r²SCAN predicts that Pt5SiBi (space group P4/mmm) has a density of states at the Fermi energy of 0.50 per eV per atom.
r²SCAN gives Sc2ZrRh3Si3 (space group Amm2) a density of states at the Fermi energy of 0.48 per eV per atom.
r2SCAN+U gives Pu3O5N (space group C2/c) a density of states at the Fermi energy of 0.031 per eV per atom.
r2SCAN+rVV10 gives Ca6Ge2NS (space group P21/c) a density of states at the Fermi energy of 0.50 per eV per atom.